First-principles data

1. Ti$_{3}$SiN$_{2}$ (P6$_{3}$/mmc): r2SCAN surface formation energy of the most favourable termination of the easiest face at the N-rich extreme 1.63 J/m², work function of the most stable termination of the lowest-energy surface in the N-rich limit 3.36 eV
2. HfZr5N5 (C2/m): r2SCAN surface formation energy of the most favourable termination of the easiest face at the N-rich extreme 1.58 J/m², work function of the most stable termination of the lowest-energy surface in the N-rich limit 2.83 eV
3. CaTi$_{2}$N$_{3}$ (Immm): r2SCAN surface formation energy of the most favourable termination of the easiest face at the N-rich extreme 1.20 J/m², work function of the most stable termination of the lowest-energy surface in the N-rich limit 1.96 eV
4. HfTa$_{2}$N$_{4}$ (Cmcm): r2SCAN surface formation energy of the most favourable termination of the easiest face at the N-rich extreme 1.54 J/m², work function of the most stable termination of the lowest-energy surface in the N-rich limit 3.70 eV
5. HfZr$_{4}$N$_{6}$ (C2/m), rich: N: r2SCAN surface formation energy of the most favourable termination of the easiest face at the N-rich extreme 1.32 J/m², work function of the most stable termination of the lowest-energy surface in the N-rich limit 2.55 eV
6. ScZr$_{4}$N$_{4}$ (C2/m), rich: N: r2SCAN surface formation energy of the most favourable termination of the easiest face at the N-rich extreme 1.56 J/m², work function of the most stable termination of the lowest-energy surface in the N-rich limit 2.73 eV
7. Sc$_{3}$Hf$_{2}$N$_{4}$ (C2/m): r2SCAN surface formation energy of the most favourable termination of the easiest face at the N-rich extreme 1.48 J/m², work function of the most stable termination of the lowest-energy surface in the N-rich limit 2.87 eV
8. AlZr$_{6}$N$_{4}$ (Cmcm): r2SCAN surface formation energy of the most favourable termination of the easiest face at the N-rich extreme 1.59 J/m², work function of the most stable termination of the lowest-energy surface in the N-rich limit 3.24 eV
9. Sc$_{2}$NbN (Immm): r2SCAN surface formation energy of the most favourable termination of the easiest face at the N-rich extreme 1.36 J/m², work function of the most stable termination of the lowest-energy surface in the N-rich limit 2.97 eV